According to optB86b-vdW, W4Sb2Se8S3 in R3, no. 146 has a net spin moment of 0.0 μB per atom.
At the r2SCAN+U level, CrGeMoO6 in P-421m shows a net spin moment of 0.0 μB per atom.
According to r2SCAN+U, In2CrO3 in P-1, no. 2 (remark: the magnetic order is undecided) has a net spin moment of 0.5 μB per atom.
At the DFT-r2SCAN level, Ta7Si in P4/mmm, no. 123 shows a net spin moment of 0.0 μB per atom.